Simulation summary

Q: What does WC give for Sc₂SiS [R3̄m, No. 166]?
A: The electronic DOS in a window of about ±0.2 eV centered on the Fermi energy is 0.329 states/eV per atom and the average Fermi velocity is 4.240 10⁵ m/s.

Q: What does HSEsol give for Ru₅Rh₃ [Amm2, No. 38]?
A: The cell volume per atom is 13 Å³/atom.